{"formula": "layered hexagonal phase of GaN containing magnesium at 4.17% and titanium at 4.17% of the cation sites, constrained to stay flat", "case": "no applied stress, one SQS realization with cell contents Ga44Mg2Ti2N48", "xc": "HSE06 on r2SCAN+rVV10 geometries", "remark": "not checked against measurements", "highest filled level relative to the wurtzite phase's (aligned at the anions) [eV]": 0.56, "lowest empty level relative to the wurtzite phase's (aligned at the anions) [eV]": 0.01}